Computed values

1. CNH on the Al/Cu-terminated η2-CuAl(001) surface, with a the longest and b the shortest cell axis: rev-vdW-DF2 net Bader charge on the adsorbate -2.14 e, work function change on adsorption (one adsorbate per 1.23 nm²) -0.18 eV, highest harmonic wavenumber of the adsorbate 3300 cm-1
2. zircon (ZrSiO4), hydrogen–yttrium complex (H_i–Y_Zr), ground-state structure at each charge state q: DD-r2SCAN (remark: the pair may not be bound; not checked against measurements) relaxation volume (charge -2, Fermi level at the valence band top) 11.4 Å³, relaxation volume (charge -2, Fermi level at the conduction band bottom) 2.8 Å³, slope of the formation energy with tensile biaxial strain in the (001) plane (charge -2, Fermi level at the valence band top) -141 meV/%, slope of the formation energy with tensile strain under uniaxial stress along [100] (charge -2, Fermi level at the valence band top, minimum over orientations) -95 meV/%, slope of the formation energy with tensile strain under uniaxial stress along [100] (charge -2, Fermi level at the valence band top, maximum over orientations) -39 meV/%
3. the reaction CH3C(CH)(CH3)NH2* → CH3C(C)(CH3)NH2* + H* on W(110): optB88-vdW//rev-vdW-DF2 (remark: the same calculation in rev-vdW-DF2 missed its lab check) activation barrier from the adsorbed reactant 0.25 eV
4. single Ti adatom on bare C54-TiSi2(001): r2SCAN+rVV10 (remark: the adatom is metastable, as it's lower once it enters or rearranges the surface; the thin slab distorts; the surface is metastable, as it has a lower form) distance to the nearest Si atom (at its lowest site) 2.55 Å, height above the clean surface's outermost atom (at its lowest site) 0.84 Å, Bader charge (at its lowest site) 0.95 e, magnitude of its Hirshfeld spin moment (at its lowest site) 0.60 μB
5. pristine am-InGaZnO4 surface, surface O atom (bonded to Ga and In, and to In of the adsorbate; 0.1 Å below the adsorbate-free surface's top heavy atom) beside adsorbed InCp (with a ligand detached from its metal), surface coverage 0.86 nm⁻²: HSE06 ΔSCF on r2SCAN+rVV10 geometries (remark: its lab check passed, but had no case like this; one small patch, and a learned potential made the glass; partly dissociated, with a bond stretched by over 18%) core-level O 1s binding-energy shift (relative to the substrate's own line) 0.22 eV
6. Ag substituting for Cu at the Σ5 (310)[001] symmetric tilt grain boundary in θ-CuAl2, 1.1 solutes per nm² of boundary: LAK + Landauer transport (remark: the same calculation in r2SCAN missed its lab check on pure metals' clean boundaries; may include another fault beside the boundary; may not be converged) specific resistance added to the clean boundary's -0.002 fΩ m², specific resistance 0.522 fΩ m², mean electron reflection probability 32.2 %, Landauer conductance per area 0.6166 ×10¹⁵ S/m²
7. reaction of H3PO4 with Si(OH)3–OSi(OH)3 (model compound for SiO2) that cleaves the Si–O linkage in aqueous solution, 2 extra explicit H2O, [etchant] = 1 M, associative pathway: ωB97M-V/SMD//B3LYP-D4 (remark: this method missed its lab check) electronic energy of the product complex relative to the separated reactants -50.9 kJ/mol
8. a vacancy of W in free-standing monolayer WSe2 (2H) under 2% biaxial compression: hybrid DFT (HSE06) (remark: a charge is only barely stable; such values missed their lab check) transition level above valence band (+1/0) 0.13 eV, transition level below conduction band (+1/0) 2.02 eV, transition level relative to the vacuum level (+1/0) -5.28 eV
9. interstitial oxygen near the interface between amorphous HfO2 and monolayer WS2, 0.1 Å into the monolayer WS2 from interface 1, bonded to 1 S at charge 0, bonded to 1 H + 1 Hf at charge -2: TASK (remark: one site in one model; a metastable level in HSE06; the defect moves or rebonds away from this site; its depth differs with its charge; the same calculation in HSE06 missed its lab check) transition level above valence band of monolayer WS2 (-1/-2) 0.11 eV
10. GaN (P63mc), cleavage through a sheet of Y on Ga sites in the (10-10) plane, wurtzite structure, 1.51 Y per nm² or 1 per 4 primitive cells of the plane, neutral cell, cut between atomic planes 1.84 Å apart, with Ga and N outermost on both sides: DFT (r2SCAN) (remark: on a k-mesh that may miss the band edges) theoretical band gap (at a rigid opening of 0.25 Å) 2.14 eV, theoretical band gap (at a rigid opening of 0.45 Å) 1.94 eV, theoretical band gap (at a rigid opening of 0.65 Å) 1.72 eV, theoretical band gap (at a rigid opening of 0.9 Å) 1.46 eV, theoretical band gap (at a rigid opening of 1.4 Å) 1.04 eV, theoretical band gap (at a rigid opening of 2.2 Å) 0.72 eV
11. gas-phase protolysis Cu(hfac)(cod) + HI → Cu(cod)I + Hhfac, Hhfac: hexafluoroacetylacetone (enol), cod: 1,5-cyclooctadiene, hfac: hexafluoroacetylacetonate: transition-state theory with Eckart tunneling on PW6B95-D3(BJ)//ωB97X-D3(BJ) (remark: the same calculation in ωB97M-V missed its lab check on rates) log10 of the rate constant in cm³ molecule⁻¹ s⁻¹ (100 °C, high-pressure limit) -14.9, log10 of the rate constant in cm³ molecule⁻¹ s⁻¹ (200 °C, high-pressure limit) -14.6, log10 of the rate constant in cm³ molecule⁻¹ s⁻¹ (300 °C, high-pressure limit) -14.5, log10 of the rate constant in cm³ molecule⁻¹ s⁻¹ (400 °C, high-pressure limit) -14.3
12. the aqueous cleavage of the Si-O bond of SiF3-OSi(OH)3 (a cluster model of SiO2) by H3PO4, 1 further explicit water, etchant at 1 mol/L, associative path: ωB97M-V/C-PCM//B3LYP-D4 (remark: this method missed its lab check) Gibbs energy barrier at 25 °C (largest rise from the reactants or any minimum reached first) 47.3 kJ/mol, log10 of the Eyring rate per bond in s⁻¹ (25 °C, 1 mol/L of etchant) 4.5
13. non-crystalline Hf2Si2O5N2, reaction Hf-O + HBr → Hf-Br + H-O of one molecule with one Hf-O bond, at one 2.27 Å bond picked as typical, with the attacked Hf bonded to 5 O and 2 N, and the leaving O to 3 Hf at angles of 101° and 106° to the bond, before the molecule comes: r2SCAN+rVV10 (remark: a learned potential made the glass) Bader charge of the attacked Hf 2.56 e, Bader charge of the leaving O -1.28 e
14. Ga-doped wurtzite ZnO with Ga on 12.5% of cation sites and charge-compensating vacancies on 6.25% of cation sites, zero pressure, one Zn39Ga6O48 SQS: r2SCAN+rVV10 mean Born effective charge of Zn (perpendicular to c) 2.07 e, mean Born effective charge of Zn (along c) 2.12 e, mean Born effective charge of Ga (perpendicular to c) 2.74 e, mean Born effective charge of Ga (along c) 2.89 e, mean Born effective charge of O (perpendicular to c) -2.02 e, mean Born effective charge of O (along c) -2.08 e
15. near-interface P vacancy, Al2O3 on In-terminated (001) InP, site 2.0 Å inside InP from interface 1, where the upper (001) face of InP, terminated by cations, meets Al2O3, with 4 In nearest neighbours: DFT (r2SCAN) (remark: one site in one model; includes a wider rearrangement of the stack; a charge may be bound only by the small cell; the same calculation in HSE06 missed its lab check) effective correlation energy U (charge +1) 1.77 eV
16. bare Si(001)-2×1, reaction SiHCl3(g) → SiCl3* + H* (dissociative adsorption) at facing atoms of two dimer rows (bare Si and bare Si), slab area 2.36 nm² per cell: RPBE//r2SCAN+rVV10 (remark: r2SCAN+rVV10 missed its lab check on barriers; a bare dimer is flat rather than buckled in some state; a spin crossing wasn't calculated) activation barrier (from the adsorbed state) 1.14 eV, transition-state energy (relative to the separated reactants) 1.33 eV, reverse barrier 2.38 eV, overall barrier (largest rise from any state to a later one) 1.33 eV